1. CaMnBi2 (P4/nmm): HSE06 calculated E_gap 0.00 eV [lab value: band gap 0 eV (a metal, no gap)]
2. CrFePd6 (P4/mmm): r²SCAN (remark: metallic, and in good metals electrons carry most of the heat) bulk/shear modulus ratio 2.77, P-wave velocity V_P 4.92 km/s, S-wave velocity V_S 2.43 km/s, v_m 2.72 km/s, Debye temperature 332 K, κ_min 0.91 W/(m K)
3. LaRh5Sn2 (Immm): r²SCAN V_zz(La) 6.42 ×10²¹ V/m², asymmetry parameter of the electric field gradient at La 0.73, magnitude of the La quadrupole coupling constant 32.0 MHz, maximum lanthanum nuclear quadrupole resonance (NQR) frequency 6.46 MHz, V_zz(Sn) 10.2 ×10²¹ V/m², asymmetry parameter of the electric field gradient at Sn 0.17
4. Cs2Pu(PO4)2 (P-3m1): r2SCAN+U minimum phosphorus–oxygen bond distance d_min 1.51 Å, minimum plutonium–oxygen bond distance d_min 2.23 Å, minimum cesium–oxygen bond distance d_min 2.95 Å
5. V2RuB2 (Cmmm): r²SCAN real permittivity ε′ at 633 nm 4.5, imaginary part of the relative permittivity at 633 nm 29
6. NiPt6Sb (Fmmm): r²SCAN PDOS(E_F) of nickel 3d orbitals per eV per atom of Ni 1.63, PDOS(E_F) of platinum 5d orbitals per eV per atom of Pt 0.78, PDOS(E_F) of antimony 5s orbitals per eV per atom of Sb 0.079, PDOS(E_F) of antimony 5p orbitals per eV per atom of Sb 0.18
7. Sn2Ta2O7 (Fd-3m): r2SCAN + SOC valence-band spin splitting 0.00 meV, α (VB spin splitting) 0.00 eV Å, SOC-induced conduction-band spin splitting 0.00 meV, coefficient α of the linear-in-k spin splitting in the conduction band 0.00 eV Å
8. Tl3Ce2USe6 (C2/m): r2SCAN+rVV10 electron density-of-states effective mass 15 mₑ, effective density of states at the conduction band edge at 300 K 1.4e+21 cm⁻³, energy separation to the next conduction band of the same spin 0.00 eV, hole effective mass 11 mₑ, effective hole mass for density of states calculations 11 mₑ, N_v at 300 K 9.1e+20 cm⁻³
9. Pd2MoO6 (P42/mnm): r2SCAN shifted to the HSE06 gap calculated offset of the absorption onset above the band gap 0.30 eV, absorption threshold for vertical transitions at α = 10 μm⁻¹ 1.19 eV, direct absorption coefficient at 589 nm 67 per μm, theoretical maximum power conversion efficiency of a 0.5 μm thick solar cell from direct absorption 21.3 %
10. Zr2VFe3 (R-3m): r²SCAN incompressibility 121 GPa
11. Cr3Pt5 (Cmmm): r2SCAN + SOC anisotropy constant K 3.84 MJ/m³, magneto-crystalline anisotropy energy E_MCA 0.93 meV per magnetic atom, anisotropy field B_a 31 T, κ (magnetic hardness) 6.98, theoretical maximum energy product 20 kJ/m³, μ₀M_spin 0.31 T
12. Na4Y3AsS8 (R-3m): r²SCAN electron density-of-states effective mass 0.93 mₑ, effective density of states at the conduction band edge at 300 K 2.3e+19 cm⁻³, energy separation to the next conduction band 0.70 eV, hole effective mass 1.1 mₑ, effective hole mass for density of states calculations 5.1 mₑ, N_v at 300 K 2.9e+20 cm⁻³